We ran r2SCAN+rVV10 on AgCTeO3F3 (space group R-3) and found that its ΔE_f is -0.98 eV per atom. When ordered Hg0.5Zn0.5S (space group R3m) is calculated with r2SCANh, the ΔE_f is -0.60 eV per atom. We ran r2SCAN+rVV10 on Hf4Zn2N (space group Fd-3m) and found that its ΔE_f is -0.76 eV per atom. We ran r2SCAN+U on V4Si4O13 (space group P-1) and found that its ΔE_f is -2.73 eV per atom. We ran r²SCAN on Ta3Nb2B6 (space group Cmmm) and found that its ΔE_f is -0.85 eV per atom. We ran r²SCAN on Sc3Fe2Si3 (space group Cmcm) and found that its ΔE_f is -0.68 eV per atom. When Na2AgAs2 (space group C2/m) is calculated with r²SCAN, the ΔE_f is -0.38 eV per atom. We ran HSE06+D3 on NaSnP (space group P63mc) and found that its ΔE_f is -0.38 eV per atom.